Simulation summary

| Compound | Symmetry | System | Functional | Remark | Result |
|---|---|---|---|---|---|
| monoclinic SnFe3Mo3Ge | Pm | - | DFT (PBEsol) | - | DOS within ~0.2 eV of E_F 0.682 states/eV per atom; spin polarization ratio near the Fermi energy -12.58 %; highest spin magnetic moment among all atomic sites 2.257 Bohr magnetons |
| B2 CoGa | Pm-3m | - | LAK | - | DOS within ~0.2 eV of E_F 0.577 states/eV per atom; average v_F 2.452 10⁵ m/s |
| orthorhombic Al5Ti3 | Pmmm | - | DFT (PBEsol) | - | DOS within ~0.2 eV of E_F 0.583 states/eV per atom |
| hexagonal Hf2P | P-62m | (0001) biaxial strain, ε = -3% | DFT (PBE) | doubtful | DOS within ~0.2 eV of E_F 0.482 states/eV per atom |
| K2TiMoO6 | P4/mmm | on the lattice of K2ZrMoO6 | DFT (PBEsol) | - | DOS within ~0.2 eV of E_F 0.101 states/eV per atom |
| ZrNiAl | P-62m | +2% biaxial strain in the (11-20) plane | r2SCAN meta-GGA | - | DOS within ~0.2 eV of E_F 0.503 states/eV per atom |
| tetragonal Pb4C3Ge | P-4m2 | (001) biaxial strain, ε = -3% | revPBE+D3(BJ) | doubtful | DOS within ~0.2 eV of E_F 0.181 states/eV per atom; ΔE vs. the undeformed cell 11.10 meV per atom |
| tetragonal PtCoMn2 | P4/mmm | same cell size and shape as Mn2CoNi | r2SCAN meta-GGA | - | DOS within ~0.2 eV of E_F 0.361 states/eV per atom; average v_F 4.158 10⁵ m/s; spin polarization ratio near the Fermi energy 92.51 %; highest spin magnetic moment among all atomic sites 3.527 Bohr magnetons |
| cubic AlInO3 | Pm-3m | same cell size and shape as LaAlO3 | DFT (PBEsol) | - | DOS within ~0.2 eV of E_F 0.285 states/eV per atom |
| Ti2ZrS3Se3 | P3m1 | - | rev-vdW-DF2 | doubtful | DOS within ~0.2 eV of E_F 0.226 states/eV per atom |
| monoclinic ordered PtPdGe0.5Si1.5 | Pm | same cell size and shape as Pt2Ni2GeSi3 | WC | - | DOS within ~0.2 eV of E_F 0.239 states/eV per atom |
| rhombohedral BiHgO2 | R-3m | - | r2SCAN meta-GGA | - | DOS within ~0.2 eV of E_F 0.530 states/eV per atom; average v_F 3.455 10⁵ m/s |